First-principles data

With rev-vdW-DF2, we obtain for the reaction Ru(dmpd)2* → Ru(dmpd)* + dmpd* on Ru(0001) precovered with 5.0 O per nm² (1.59 nm² cell, dmpd: 2,4-dimethylpentadienyl) (remark: this method missed its lab check on clean surfaces' barriers; any barrier to entering the layer is left out; DFT didn't follow the whole path) a transition-state energy referenced to the vapor-phase reactant of -0.68 eV.
With rev-vdW-DF2, we obtain for Zn(C$_{2}$H$_{5}$)$_{2}$(ads) → Zn(C$_{2}$H$_{5}$)(ads) + C$_{2}$H$_{5}$(ads) on Ir(111) at an acac precoverage of 3.1 nm⁻² (1.61 nm² cell, acac: acetylacetonate) (remark: this method missed its lab check on clean surfaces' barriers; the layer has a lower arrangement that the search missed; the layer rearranges into a higher form than its reference, and a lower one may exist; the search may have missed a lower arrangement of the layer; getting through the layer probably has a higher barrier) a transition-state energy referenced to the vapor-phase reactant of 0.05 eV.